r²SCAN predicts that SrBiO3 (No. 148) has an imaginary part of the interband dielectric function at 3 eV of 1.3 and an imaginary part of the interband dielectric function at 5 eV of 3.1. r2SCAN+rVV10 predicts that PtAsS4 (No. 12) has an imaginary part of the interband dielectric function at 3 eV of 13 and an imaginary part of the interband dielectric function at 5 eV of 11. r²SCAN gives VW (No. 74) an imaginary part of the interband dielectric function at 3 eV of 21 and an imaginary part of the interband dielectric function at 5 eV of 20. r²SCAN predicts that cubic Laves phase PuPt2 has an imaginary part of the interband dielectric function at 0.5 eV of 70, an imaginary part of the interband dielectric function at 0.75 eV of 55, an imaginary part of the interband dielectric function at 1 eV of 49, an imaginary part of the interband dielectric function at 1.25 eV of 38, an imaginary part of the interband dielectric function at 1.5 eV of 26 and an imaginary part of the interband dielectric function at 2 eV of 23. r²SCAN predicts that La5Al2Sn5 (No. 12) has an imaginary part of the interband dielectric function at 0.5 eV of 34, an imaginary part of the interband dielectric function at 0.75 eV of 32, an imaginary part of the interband dielectric function at 1 eV of 31, an imaginary part of the interband dielectric function at 1.25 eV of 30, an imaginary part of the interband dielectric function at 1.5 eV of 24 and an imaginary part of the interband dielectric function at 2 eV of 17. r²SCAN predicts that MoPt2GeSi2 (No. 26) has an imaginary part of the interband dielectric function at 0.5 eV of 18, an imaginary part of the interband dielectric function at 0.75 eV of 9.4, an imaginary part of the interband dielectric function at 1 eV of 8.5, an imaginary part of the interband dielectric function at 1.25 eV of 10, an imaginary part of the interband dielectric function at 1.5 eV of 15 and an imaginary part of the interband dielectric function at 2 eV of 17. r²SCAN gives ZrMo (No. 74) an imaginary part of the interband dielectric function at 0.5 eV of 85, an imaginary part of the interband dielectric function at 0.75 eV of 49, an imaginary part of the interband dielectric function at 1 eV of 33, an imaginary part of the interband dielectric function at 1.25 eV of 28, an imaginary part of the interband dielectric function at 1.5 eV of 24 and an imaginary part of the interband dielectric function at 2 eV of 25. r²SCAN gives TiRhPd2 (No. 123) an imaginary part of the interband dielectric function at 0.5 eV of 20, an imaginary part of the interband dielectric function at 0.75 eV of 25, an imaginary part of the interband dielectric function at 1 eV of 28, an imaginary part of the interband dielectric function at 1.25 eV of 34, an imaginary part of the interband dielectric function at 1.5 eV of 54 and an imaginary part of the interband dielectric function at 2 eV of 49. r²SCAN gives Ba2Pd2Zn (No. 71) an imaginary part of the interband dielectric function at 3 eV of 8.9 and an imaginary part of the interband dielectric function at 5 eV of 4.3. r2SCAN+rVV10 gives Ba8Pd3Pt (No. 166) an imaginary part of the interband dielectric function at 3 eV of 4.9 and an imaginary part of the interband dielectric function at 5 eV of 3.4. r²SCAN gives WPt6Ag (P4/mmm) an imaginary part of the interband dielectric function at 0.5 eV of 51, an imaginary part of the interband dielectric function at 0.75 eV of 76, an imaginary part of the interband dielectric function at 1 eV of 62, an imaginary part of the interband dielectric function at 1.25 eV of 53, an imaginary part of the interband dielectric function at 1.5 eV of 45 and an imaginary part of the interband dielectric function at 2 eV of 50. r²SCAN gives Ba2LaRh9 (No. 166) an imaginary part of the interband dielectric function at 0.5 eV of 127, an imaginary part of the interband dielectric function at 0.75 eV of 57, an imaginary part of the interband dielectric function at 1 eV of 45, an imaginary part of the interband dielectric function at 1.25 eV of 39, an imaginary part of the interband dielectric function at 1.5 eV of 35 and an imaginary part of the interband dielectric function at 2 eV of 23. r²SCAN predicts that Zr3TiRh2 (P4mm) has an imaginary part of the interband dielectric function at 3 eV of 16 and an imaginary part of the interband dielectric function at 5 eV of 11. r2SCAN+rVV10 gives Y3InSe2 (No. 71) an imaginary part of the interband dielectric function at 3 eV of 7.9 and an imaginary part of the interband dielectric function at 5 eV of 5.3. r²SCAN gives Y3Rh2Cu (No. 164) an imaginary part of the interband dielectric function at 3 eV of 8.0 and an imaginary part of the interband dielectric function at 5 eV of 10. r²SCAN gives Ba3PdIn3Sn2 (No. 189) an imaginary part of the interband dielectric function at 0.5 eV of 19, an imaginary part of the interband dielectric function at 0.75 eV of 38, an imaginary part of the interband dielectric function at 1 eV of 27, an imaginary part of the interband dielectric function at 1.25 eV of 29, an imaginary part of the interband dielectric function at 1.5 eV of 32 and an imaginary part of the interband dielectric function at 2 eV of 16. r²SCAN gives Y2MnAgC (No. 123) an imaginary part of the interband dielectric function at 3 eV of 9.3 and an imaginary part of the interband dielectric function at 5 eV of 5.1. r²SCAN predicts that HfNiP (Pnma) has an imaginary part of the interband dielectric function at 0.5 eV of 45, an imaginary part of the interband dielectric function at 0.75 eV of 33, an imaginary part of the interband dielectric function at 1 eV of 24, an imaginary part of the interband dielectric function at 1.25 eV of 19, an imaginary part of the interband dielectric function at 1.5 eV of 17 and an imaginary part of the interband dielectric function at 2 eV of 22. r²SCAN gives MoNiPt2 (No. 59) an imaginary part of the interband dielectric function at 3 eV of 27 and an imaginary part of the interband dielectric function at 5 eV of 8.9. r²SCAN predicts that BaNi3As3 (No. 223) has an imaginary part of the interband dielectric function at 3 eV of 3.2 and an imaginary part of the interband dielectric function at 5 eV of 7.4. r²SCAN predicts that MnNiCu2 (P4/mmm) has an imaginary part of the interband dielectric function at 0.5 eV of 13, an imaginary part of the interband dielectric function at 0.75 eV of 13, an imaginary part of the interband dielectric function at 1 eV of 27, an imaginary part of the interband dielectric function at 1.25 eV of 41, an imaginary part of the interband dielectric function at 1.5 eV of 34 and an imaginary part of the interband dielectric function at 2 eV of 20. r²SCAN gives CaLa2Cu (P4/mmm) an imaginary part of the interband dielectric function at 3 eV of 5.6 and an imaginary part of the interband dielectric function at 5 eV of 4.8. r²SCAN gives Hf7Zr3 (No. 71) an imaginary part of the interband dielectric function at 0.5 eV of 74, an imaginary part of the interband dielectric function at 0.75 eV of 52, an imaginary part of the interband dielectric function at 1 eV of 32, an imaginary part of the interband dielectric function at 1.25 eV of 26, an imaginary part of the interband dielectric function at 1.5 eV of 26 and an imaginary part of the interband dielectric function at 2 eV of 21. r²SCAN predicts that BaZnGa6 (No. 123) has an imaginary part of the interband dielectric function at 0.5 eV of 115, an imaginary part of the interband dielectric function at 0.75 eV of 51, an imaginary part of the interband dielectric function at 1 eV of 36, an imaginary part of the interband dielectric function at 1.25 eV of 33, an imaginary part of the interband dielectric function at 1.5 eV of 23 and an imaginary part of the interband dielectric function at 2 eV of 21.